Simulation summary

According to DFT-r2SCAN, cubic intermetallic ScIrCoIn [F4̄3m, #216] has an a-axis length of 6.312 angstrom.
At the r²SCAN+rVV10 level, perovskite potassium vanadium trifluoride (remark: not the ground state) shows a calculated largest E_g near the Fermi energy of 1.514 eV and a calculated HOMO-LUMO gap of 1.514 eV.
At the vdW-DF2 level, a neutral Ti self-interstitial in tetragonal magnesium titanium oxide MgTi₄O₈ [I4̄m2, #119] (26-atom cell) (remark: doubtful: the average over energy may be far from the value at the Fermi level itself, and can even change the other way) shows a density of states N(E) averaged over approximately E_F ± 0.4 eV of 0.436 states/eV per atom.
According to vdW-DF3-opt1, the (101) surface of La5Ag4Sn [P4/mmm] (14.6 Å film) has a calculated energy band gap of 0.00 eV.
At the MACE-MPA-0 (machine-learned potential) level, the (100) surface of NbCuAl [I4mm] (8.6 Å film) shows a surface energy per unit area of 1.89 J/m².
At the PBEsol+D3(BJ) level, Cs2NaLaBr4Cl2 [I4/mmm] shows an enthalpy of formation of -2.32 eV/atom.
According to optPBE-vdW, an Ag atom occupying a Cu lattice site in rhombohedral intermetallic TiNb₃Co₇Cu [R3m, #160] (1 in 4) (remark: doubtful: it includes the strain energy of another functional's geometry) has a substitutional energy of 1.40 eV.
According to PBEsol+D3(BJ), a (101̄0)-oriented surface of hexagonal intermetallic Ga₃Bi [P6₃/mmc, #194] (17.1 Å film) (remark: doubtful: it includes the strain energy of another functional's geometry) has a surface energy per unit area of 0.80 J/m².